Q: What does rev-vdW-DF2 give for the oxygen atom adsorbed on the (101̄0) surface of ruthenium (the most weakly bound atom of an adsorbed layer of 10.1 O atoms/nm² (7 per cell), with the others left on the surface, most stable site)?
A: The vertical offset of O above the highest atoms of the clean substrate is 1.08 angstrom, the O–Ru NN distance is 1.99 angstrom, the distance between O and its nearest O neighbour in the adsorbed layer is 2.62 angstrom and the q_Bader(O) is -0.74 e.

Q: What does rev-vdW-DF2 give for the transition state for diffusion of O into the Mo/Si-terminated tetragonal MoSi2(110) surface (1.9 O atoms/nm², between its most stable site on the surface and that up to 2.15 Å deep)?
A: The vertical offset of O above the highest atoms of the clean substrate is -0.12 angstrom, the O–Si NN distance is 1.74 angstrom and the q_Bader(O) is -1.31 e.

Task: estimate the rev-vdW-DF2 result for interstitial oxygen just below the Co/Si-terminated (100) surface of CoSi (the most weakly bound atom of an adsorbed layer of 5.1 O atoms/nm² (4 per cell), with the others left on the surface, most stable site 2.15 to 4.3 Å deep).
Answer: vertical offset of O above the highest atoms of the clean substrate -2.87 angstrom, O–Si NN distance 1.74 angstrom, O–Co NN distance 1.87 angstrom, distance between O and its nearest O neighbour in the adsorbed layer 4.66 angstrom and q_Bader(O) -1.49 e

Task: estimate the rev-vdW-DF2 result for subsurface interstitial O under the Co/Si-terminated CoSi2(110) surface (1.2 O atoms/nm², most stable site 2.15 to 4.3 Å deep).
Answer: vertical offset of O above the highest atoms of the clean substrate -2.20 angstrom, O–Si NN distance 1.69 angstrom, O–Co NN distance 1.87 angstrom and q_Bader(O) -1.55 e